Calculated properties

| Crystal | Space group | System | Functional | Remark | Result |
|---|---|---|---|---|---|
| α-alumina | R-3c | nearest-neighbor V(O)–N(O) pair, net magnetization 0 μB (q = +3), 1 μB (q = +2), metastable geometry for q = +2 | HISS | it has rearranged away from the named sites; a lower electronic state was found; one vibration describes it poorly; such barriers missed their lab check, and real ones can be far lower | classical hole trapping barrier from configuration-coordinate potential energy curves, defect charge +2 before capture 0.69 eV; hole capture barrier from Marcus theory (initial charge state +2) 0.31 eV |
| bixbyite In2O3 | Ia-3 | vacancy of In next to interstitial F, on the In site with 6 O neighbours at a mean 2.19 Å, net spin 2 μB at charge 0 and 1 μB at charge -1 | DD-r2SCAN | the same atoms are lower as another defect; one charge is never the lowest (negative U); the host also self-traps holes; from an extrapolated curve; such barriers missed their lab check, and real ones can be far lower | classical hole trapping barrier from configuration-coordinate potential energy curves, defect charge -1 before capture 0.28 eV; hole capture barrier from Marcus theory (initial charge state -1) 0.12 eV |
| beta-Ga2O3 | C2/m | N on O's site next to a vacancy of O, on the O site with 3 Ga neighbours at a mean 1.91 Å and the O site with 4 Ga neighbours at a mean 2.01 Å, net spin 1 μB at charge 0 and 0 μB at charge -1, in a metastable form at charge -1 | HISS | one charge is never the lowest (negative U); such barriers missed their lab check, and real ones can be far lower | classical thermal barrier for electron capture from the 1D configuration-coordinate model, starting charge state 0 0.00 eV; Marcus activation energy for electron capture by the defect in charge state 0 0.00 eV |
| anatase (titanium dioxide) | - | Zn(Ti), total magnetization (μB): 1 for q = +1, 0 for q = 0 | DD-r2SCAN | the same atoms are lower as another defect; the host also self-traps holes; from an extrapolated curve; such barriers missed their lab check, and real ones can be far lower | classical hole trapping barrier from configuration-coordinate potential energy curves, defect charge 0 before capture 0.01 eV; hole capture barrier from Marcus theory (initial charge state 0) 0.02 eV |
| hexagonal lanthanum oxide | - | Sb(La), net magnetization 0 μB (q = +2), 1 μB (q = +1), metastable geometry for q = +2 | DFT-HSE06 | one charge is never the lowest (negative U); from an extrapolated curve; such barriers missed their lab check, and real ones can be far lower | classical thermal barrier for electron capture from the 1D configuration-coordinate model, starting charge state +2 0.42 eV |
| beta-silicon nitride | P6_3/m | nearest-neighbor Si(N)–Mg(Si) pair, at the N site with 3 Si neighbors (average distance 1.74 Å), spin moment 1 μB in the +2 charge state and 0 μB in the +1 charge state, with the +1 charge state in a metastable structure | DFT-r2SCAN | it has rearranged away from the named sites; a lower electronic state was found; such barriers missed their lab check, and real ones can be far lower | classical hole trapping barrier from configuration-coordinate potential energy curves, defect charge +1 before capture 0.95 eV; hole capture barrier from Marcus theory (initial charge state +1) 0.80 eV |
| hafnon (hafnium silicate) | - | Cu(Hf), total magnetization (μB): 2 for q = -1, 1 for q = -2 | DD-r2SCAN | from an extrapolated curve; such barriers missed their lab check, and real ones can be far lower | classical hole trapping barrier from configuration-coordinate potential energy curves, defect charge -2 before capture 0.21 eV |
| m-hafnium oxide | - | nearest-neighbor La(Hf)–C(O) pair, at the O site with 3 Hf neighbors (average distance 2.08 Å), spin moment 2 μB in the +1 charge state and 1 μB in the 0 charge state, with the 0 charge state in a metastable structure | DFT-r2SCAN | it has rearranged away from the named sites; one charge is never the lowest (negative U); the host also self-traps holes; from an extrapolated curve; such barriers missed their lab check, and real ones can be far lower | classical hole trapping barrier from configuration-coordinate potential energy curves, defect charge 0 before capture 0.31 eV |
| diamond cubic silicon | - | Si(i), total magnetization (μB): 0 for q = +2, 1 for q = +1 | DFT-HSE06 | one charge is never the lowest (negative U); from an extrapolated curve; such barriers missed their lab check, and real ones can be far lower | classical thermal barrier for electron capture from the 1D configuration-coordinate model, starting charge state +2 0.11 eV; Marcus activation energy for electron capture by the defect in charge state +2 0.02 eV; hole capture barrier from Marcus theory (initial charge state +1) 0.14 eV |
| monoclinic zirconia | - | Se(O), oxygen site having 3 zirconium neighbours, mean distance 2.09 Å, excess of spin-up over spin-down worth 1 μB at charge +3 and 0 μB at charge +2 | DFT-HSE06 | it has rearranged away from the named sites; one charge is never the lowest (negative U); the host also self-traps holes; such barriers missed their lab check, and real ones can be far lower | classical hole trapping barrier from configuration-coordinate potential energy curves, defect charge +2 before capture 0.06 eV; hole capture barrier from Marcus theory (initial charge state +2) 0.04 eV |
| HZO | Pc | S(O), O site, CN = 2 Hf + 1 Zr, ⟨d⟩ = 2.11 Å, M = 1 μB (q = +3) and 0 μB (q = +2), metastable geometry for q = +3 | DFT-HSE06 | one charge is never the lowest (negative U); the host also self-traps holes; such barriers missed their lab check, and real ones can be far lower | classical hole trapping barrier from configuration-coordinate potential energy curves, defect charge +2 before capture 0.07 eV; hole capture barrier from Marcus theory (initial charge state +2) 0.09 eV |
| Si2N2O | Cmc21 | Bi on Si's site, net spin 0 μB at charge -1 and 1 μB at charge -2 | HISS | it has rearranged away from the named sites; one charge is never the lowest (negative U); such barriers missed their lab check, and real ones can be far lower | classical thermal barrier for electron capture from the 1D configuration-coordinate model, starting charge state -1 0.07 eV; Marcus activation energy for electron capture by the defect in charge state -1 0.06 eV |
| wurtzite gallium nitride | P6_3mc | nearest-neighbor N(i)–Sc(Ga) pair, total magnetization (μB): 1 for q = 0, 0 for q = -1 | DFT-r2SCAN | such barriers missed their lab check, and real ones can be far lower | classical thermal barrier for electron capture from the 1D configuration-coordinate model, starting charge state 0 0.08 eV; Marcus activation energy for electron capture by the defect in charge state 0 0.04 eV; classical hole trapping barrier from configuration-coordinate potential energy curves, defect charge -1 before capture 0.68 eV; hole capture barrier from Marcus theory (initial charge state -1) 0.27 eV |
| IGZO | P2/m | nearest-neighbor F(i)–Hf(In) pair, cation-ordered structure, In site coordinated by 6 O, average distance 2.19 Å, total magnetic moment 1 μB for q = +1 and 0 μB for q = 0, metastable configuration for q = 0 | HISS | such barriers missed their lab check, and real ones can be far lower | classical thermal barrier for electron capture from the 1D configuration-coordinate model, starting charge state +1 0.02 eV; Marcus activation energy for electron capture by the defect in charge state +1 0.03 eV; hole capture barrier from Marcus theory (initial charge state 0) 0.00 eV |
| 4H-silicon carbide | P6_3mc | nearest-neighbor H(i)–Si(C) pair, k-type C site, M = 0 μB (q = +1), M = 1 μB (q = 0), metastable structure at q = 0 | DFT-HSE06 | one charge is never the lowest (negative U); from an extrapolated curve; such barriers missed their lab check, and real ones can be far lower | classical thermal barrier for electron capture from the 1D configuration-coordinate model, starting charge state +1 0.09 eV |
| zinc-blende SiGe | - | nearest-neighbor O(i)–H(i) pair, chemically ordered alloy, total spin moment of 0 μ_B in the +1 charge state and 1 μ_B in the 0 charge state, with the 0 state in a metastable geometry | DD-r2SCAN | one charge is never the lowest (negative U); depends on the cell's size; from an extrapolated curve; such barriers missed their lab check, and real ones can be far lower | classical thermal barrier for electron capture from the 1D configuration-coordinate model, starting charge state +1 0.03 eV |